Ge$_{2}$Hf$_{3}$ in No. 127, dilute Fe solute by r²SCAN -> heat of solution of Fe on Hf's site 0.91 eV, heat of solution of Fe on Hf's site at saturation 1.05 eV, change of volume by one atom of Fe on Hf's site -7.5 Å³, binding energy of Fe on Hf's site with a vacancy 0.43 eV